Simulation summary

r2SCAN+rVV10 gives CaAl2Se4 (Cccm) a magnetic moment of 0.00 μB per atom.
r2SCAN+rVV10 gives Ba4SrSn5O15 (P4/mmm) a density of 7.06 g/cm³, an energy above competing phases of 8 meV/atom and a cohesive energy of 5.39 eV/atom.
r2SCAN+U with independent particles and r2SCAN+U's gap, at long wavelengths predicts that perovskite CaMnO3 (No. 62) has a long-wave birefringence by independent particles of 0.024 and a long-wave refractive index by independent particles of 2.85.
r2SCAN+U gives CuO (P42/m) (temperature: 300) (remark: without scattering by spins) a lattice thermal conductivity in its best direction at 300 K by the Boltzmann equation in r2SCAN+U of 24.99 W/(m K), a mean lattice thermal conductivity with one isotope of each element at 300 K by the Boltzmann equation in r2SCAN+U of 25.08 W/(m K), a lattice thermal conductivity along a at 300 K by the Boltzmann equation in r2SCAN+U of 24.99 W/(m K), a lattice thermal conductivity along b at 300 K by the Boltzmann equation in r2SCAN+U of 24.99 W/(m K) and a lattice thermal conductivity along c at 300 K by the Boltzmann equation in r2SCAN+U of 23.38 W/(m K). Experimentally, CuO (C2/c) has a thermal conductivity of 13.5 W/(m K) (298 K) and a thermal conductivity of 17.7 W/(m K) (ceramic, 310.9 K).